Q: What does PET-OMat-S (machine-learned potential) give for the point defect Lu_Th in CaLa2ThN4 (space group I4/mmm) (1 out of 4)?
A: The energy of substitution is 1.14 eV.

Task: estimate the optPBE-vdW result for the point defect Nb_In in IGZO (InGaZnO4) (space group R3m) (1 out of 4).
Answer: energy of substitution -0.99 eV